{"compound": "V_O filled by one H in amorphous In-Zn-O, In:Zn = 1:1", "system": "H bound to a pair of In atoms at distances of 1.76 and 2.44 Å, q = +1, no O closer to H than the one at 2.39 Å", "method": "r2SCAN", "remark": "a learned potential made the glass; this method's wavenumbers just missed their lab check", "highest harmonic vibrational frequency of H [cm⁻¹]": 1635, "q_Bader(H) [e]": -0.38}